formula & space group & system & functional & remark & result \\
\hline
C$_{24}$Cl$_{16}$N$_2$ & P2$_1$/c & - & HSE06+D3(BJ) & doubtful: it includes the strain energy of another functional's geometry & ΔE$_f$ 0.0 eV atom⁻¹ \\
Pt5Cu & P-62m & - & r2SCAN & - & electronic density of states near the Fermi level (within about 0.2 eV) 1.565 states/eV per atom; energy difference ΔE with respect to the Cmmm phase 98.49 meV per atom \\
Bi$_2$Mg$_7$ & P-31m & - & PET-MAD-S 1.6 (machine-learned potential) & without LO-TO splitting & highest phonon wavenumber at q = 0 (without LO–TO splitting) 255 cm-1 \\
β-Li3N & P63/mmc & +1.5% shear strain between [11-20] and [1-100] & HLE16 & - & orientationally averaged effective hole mass (harmonic average) 1.286 m0 \\
PdSi2 & Fm-3m & - & HSE06 & doubtful: it includes the strain energy of another functional's geometry & ΔE$_f$ -0.2 eV atom⁻¹ \\
Bi$_2$Au$_2$O$_2$SSe & P4mm & - & TASK & - & m$_e$* 0.27 m0 \\
Pt$_2$CoTi$_3$Si$_3$ & P3m1 & - & PBEsol & - & ΔE$_f$ -0.5 eV atom⁻¹ \\
Ca2TlGaN2 & P4mm & - & HSE06 & doubtful: the k-mesh, or the interpolation on it, may be too coarse & electronic density of states near the Fermi level (within about 0.2 eV) 0.105 states/eV per atom \\